{"formula": "Sn substituting for Al at the (101)[010] symmetric tilt grain boundary in θ-CuAl2", "case": "one solute atom per 0.92 nm²", "xc": "DFT-r2SCAN", "remark": "not checked against measurements; a lower structure of the clean boundary exists", "minimum segregation energy over all sites, relative to a substitutional site in bulk CuAl2 (negative if bound) [eV]": -0.38}
{"formula": "S substituting for Al at the metastable form of the coincidence interface of Al-terminated θ-CuAl2(001) with N-terminated WC-type TaN(0001)", "case": "one solute atom per 1.08 nm², matched at 3:15 surface cells, rotated by 15°, TaN strained by 0.1% and -3.7%", "xc": "RPBE", "remark": "not checked against measurements; an idealized interface, with no sites tried inside the TaN; the clean interface may be only metastable; a lower structure may exist", "minimum segregation energy over all sites, relative to a substitutional site in bulk CuAl2 (negative if bound) [eV]": -0.92}
{"formula": "Cl substituting for Al at the coincidence interface of Al-terminated θ-CuAl2(001) with TiN(001)", "case": "0.72 nm² of interface per solute atom, surface cell ratio 1:4, relative rotation 0°, residual TiN strain 0.3% / 0.3%", "xc": "DFT-r2SCAN", "remark": "not checked against measurements; an idealized interface, with no sites tried inside the TiN; the solute relaxes over 1 Å off that site", "minimum segregation energy over all sites, relative to a substitutional site in bulk CuAl2 (negative if bound) [eV]": -0.73}
{"formula": "Cu substituting for Al at the coincidence interface of Al-terminated θ-CuAl2(001) with O-terminated α-quartz SiO2(0001)", "case": "substituting on the most compressed Al site, one antisite atom per 1.08 nm², matched at 3:5 surface cells, rotated by 15°, SiO2 strained by 3.5% and -0.4%", "xc": "DFT-r2SCAN", "remark": "not checked against measurements; an idealized interface, with no sites tried inside the SiO2; the partner has distorted; a lower structure may exist", "E_seg relative to a substitutional site in bulk CuAl2 (negative if bound) [eV]": -0.46}
{"formula": "Cl substituting for Al at the coincidence interface of Al-terminated θ-CuAl2(001) with Ti(0001)", "case": "one solute atom per 1.08 nm², matched at 3:15 surface cells, rotated by 15°, Ti strained by 0.1% and -3.6%", "xc": "DFT-r2SCAN", "remark": "not checked against measurements; an idealized interface, with no sites tried inside the Ti; the partner has distorted; the host has moments that may be an artifact; the interface was relaxed in a higher electronic state", "minimum segregation energy over all sites, relative to a substitutional site in bulk CuAl2 (negative if bound) [eV]": -1.50}
{"formula": "S substituting for Al at the coincidence interface of Al-terminated θ-CuAl2(001) with two sheets of graphene", "case": "one solute atom per 1.08 nm², matched at 3:20 surface cells, rotated by 15°, graphene strained by 3.5% and -0.4%", "xc": "r2SCAN+rVV10", "remark": "not checked against measurements; an idealized interface, with no sites tried inside the graphene; the solute relaxes over 1 Å off that site", "minimum segregation energy over all sites, relative to a substitutional site in bulk CuAl2 (negative if bound) [eV]": -1.30}